Simulation summary

cubic PtPdNb6 [Pm-3] | isotropic Eliashberg theory in r2SCAN | r2SCAN superconducting transition temperature from isotropic Eliashberg theory: 12.1 K